Simulation summary

With r²SCAN+rVV10, we obtain for the barium palladium platinum bromide Ba4PdPtBr2 [#10] a ΔEf of -1.35 eV/atom. With r2SCAN, we obtain for intermetallic AgAl8 [#139] a ΔEf of 0.03 eV/atom. Calculations on Cr3GeN [#63] with r2SCAN yield a ΔEf of -0.33 eV/atom. With r²SCAN+rVV10, we obtain for the yttrium magnesium indium chloride YMgInCl6 [#163] a ΔEf of -2.15 eV/atom. With r2SCAN, we obtain for intermetallic Nb2NiSn [#123] a ΔEf of -0.15 eV/atom. With r²SCAN+rVV10, we obtain for C13H20O7 [#4] a ΔEf of -0.37 eV/atom. With r2SCAN, we obtain for intermetallic Mg2NiAu4 [#139] a ΔEf of -0.34 eV/atom. Calculations on LaGaO3 [P4/mbm] with r2SCAN yield a ΔEf of -2.94 eV/atom. With r2SCAN, we obtain for La5InGa2 [I4/mcm] a ΔEf of -0.55 eV/atom. Calculations on C16H14N2O [#11] with r²SCAN+rVV10 yield a ΔEf of -0.06 eV/atom. With r2SCAN, we obtain for the cerium copper sulfide Ce3CuS6 [#36] a ΔEf of -1.89 eV/atom. Calculations on Ca3MgPd4 [P4/mmm] with r2SCAN yield a ΔEf of -0.64 eV/atom.